Simulation summary

compound & case & method & remark & binding energy (positive if bound) relative to interstitial F 6.3 Å into the amorphous InGaZnO4 (Fermi level at the VBM of amorphous InGaZnO4) [eV] & binding energy (positive if bound) relative to interstitial F 6.3 Å into the amorphous InGaZnO4 (Fermi level at mid-gap of amorphous InGaZnO4) [eV] \\
\hline
O-deficient site (V_O) with added F close to the a-Al2O3/a-InGaZnO4 interface & 2.5 Å from interface 2 on the amorphous InGaZnO4 side & HSE06 & one site in one model; a nearby site is lower; a lower state of another sort isn't counted; a lower structure may be missing; not checked against measurements & -0.98 & 1.64 \\